Calculated properties

| formula | symmetry | functional | bulk elastic modulus [GPa] |
|---|---|---|---|
| In2CdSiAs4 | #121 | r²SCAN+rVV10 | 65 |
| MoZrGe | #62 | r2SCAN | 179 |